First-principles data

* Y2C3N6 (C2/m, #12), +2.4% biaxial strain in the (001) plane, other dimensions held: DFT (r2SCAN) mean electron effective mass 0.80 electron masses
* TiCu3 (Pm-3m, #221): EAM (force field) shear modulus (Hill average) 19.65 GPa, Young's modulus (Hill average) 54.14 GPa, elastic constant C11 78.04 GPa, elastic constant C12 71.59 GPa, elastic constant C44 51.06 GPa, Poisson's ratio (Hill average) 0.378
* NaInSb (P1, #1): PET-OMAD-S (machine-learned potential) formation energy -0.25 eV per atom
* LiYbSn (P-6m2): r²SCAN-L (remark: doubtful: it includes the strain energy of another functional's geometry) formation energy -0.64 eV per atom
* Mn3B4 (Immm, #71), -2.4% biaxial strain in the (100) plane, other dimensions held: MACE-MPA-0 (machine-learned potential) energy relative to the unstrained cell 20.73 meV/atom, mean in-plane stress, positive in tension -19.13 GPa
* ordered Cd0.125Zn0.875S (P3m1, #156): hybrid DFT (HSE06) calculated smallest direct gap 2.805 eV
* VCo2 (Immm, #71), on the lattice of VPt2: DFT (r2SCAN) (remark: doubtful) bulk modulus 42 GPa
* HfTa4Mo (Amm2, #38), on the lattice of Ta4NbMo: DFT (r2SCAN) mean distance to the nearest neighbour 2.768 Å, mean distance from the Hf site to its 8 nearest neighbours 2.860 Å
* L12 Fe3Ga, +1.5% uniaxial strain along [111], other dimensions held: HISS (remark: doubtful: the cells may be in different spin or electronic states, so their differences needn't come from the stated change) net magnetic moment 2.06 μB per atom
* CaLaGaSn (Amm2, #38): DFT-PBEsol density of states within about 0.2 eV of the Fermi level 0.558 states/eV per atom, mean Fermi velocity 3.003 10⁵ m/s, shear modulus (Hill average) 29.51 GPa, Young's modulus (Hill average) 74.35 GPa, Poisson's ratio (Hill average) 0.260, longitudinal speed of sound in a polycrystal 4.113 km/s
* Lu3O4At (P4/mmm, #123): DFT (r2SCAN) volume 17.5 Å³ per atom
* LuAlB2O6 (R-3, #148), +2.4% biaxial strain in the (0001) plane: WC calculated smallest direct gap 5.601 eV